Within a dielectric-dependent hybrid with spin–orbit coupling, the β-Ga2O3/β-(AlxGa1−x)2O3 (x = 0.125) heterojunction, (001) orientation, at the in-plane lattice constant of β-Al0.75Ga1.25O3 is found to have an electron barrier from the first layer into the second of 0.193 eV, a calculated first layer's gap of 5.210 eV and a calculated second layer's gap of 5.407 eV.
Within HSE06 with spin–orbit coupling, the Si0.125Ge0.78125Sn0.09375/Ge heterojunction, (001) orientation, at the in-plane lattice constant of Ge is found to have an electron barrier from the first layer into the second of -0.012 eV, a hole barrier from the first layer into the second of 0.081 eV, a calculated first layer's gap of 0.646 eV and a calculated second layer's gap of 0.716 eV.